Simulation summary

GeSiS4 [I-4] was studied in HSE06, where its calculated min. direct gap equals 3.81 eV.
C-type Tm2Si2O7 was studied in r²SCAN (remark: 4f levels left out), where its calculated min. direct gap equals 5.49 eV.